First-principles data

With r²SCAN+U, we obtain for KSrMo2O6 (F-43m) a formation energy of -2.38 eV/atom.
Calculations on 2H-BaCoO3 (P63/mmc) with r2SCAN yield a formation energy of -2.05 eV/atom.
Calculations on Ni3Mg2O8 (C2/m) (no spin) with r²SCAN+U yield a formation energy of -1.29 eV/atom.
Calculations on PbInTi6 (Fm-3m) with r2SCAN yield a formation energy of -0.16 eV/atom.
Calculations on K2NiO2 (Immm) (no spin) with r²SCAN+rVV10 yield a formation energy of -1.29 eV/atom.
Calculations on KBeVO4 (P-3m1) with r²SCAN+rVV10 yield a formation energy of -2.65 eV/atom.
With r2SCAN, we obtain for Heusler Ni2MnGe (Fm-3m) a formation energy of -0.29 eV/atom.
Calculations on Pr3RuI3 (P21/m) with r2SCAN yield a formation energy of -1.19 eV/atom.
Calculations on InAu2Lu2 (P4/mbm) with r2SCAN yield a formation energy of -0.87 eV/atom.
With r²SCAN+rVV10, we obtain for VMn2KS4 (P2) a formation energy of -1.12 eV/atom.
Calculations on HgAg2O2 (P41212) with HSE06 yield a formation energy of -0.14 eV/atom.
In the lab, Yb2O3 (body-centred cubic, Ia-3) shows a formation enthalpy of -433.7 kcal/mol (298 K). With r²SCAN+rVV10, we obtain for ytterbium sesquioxide (Yb2O3) (Pmma) a formation energy of -3.44 eV/atom.
With vdW-DF3-opt2, we obtain for GeSbAsTe (R3m) a formation energy of -0.03 eV/atom.
With PBEsol, we obtain for RhZr3O (Cmcm) a formation energy of -1.49 eV/atom.
Calculations on Li2MgAl2Te5 (C2221) with r2SCAN yield a formation energy of -0.89 eV/atom.
Calculations on CsLaAl4Si4 (P-3m1) with r2SCAN yield a formation energy of -0.25 eV/atom.